Q: What does BEEF-vdW give for Ba5AuZn4 intermetallic in P4/mmm ([100] axis strained uniaxially by -1.5%)?
A: The electronic density of states near the Fermi level (within about 0.2 eV) is 0.906 states/eV per atom.